Simulation summary

Mo(acac)3 adsorbed on Mo(110) precovered with 6.8 NH per nm², 1.75 nm² cell, acac: acetylacetonate | rev-vdW-DF2 | nearest-neighbor distance from adsorbate Mo to surface Mo: 2.56 angstrom | shortest C–Mo bond length between adsorbate and surface: 2.23 angstrom | shortest O–Mo bond length between adsorbate and surface: 2.05 angstrom | max. C-C bond length (adsorbate): 1.53 angstrom | largest Mo-O bond length inside the adsorbate: 2.21 angstrom | largest C-O bond length inside the adsorbate: 1.47 angstrom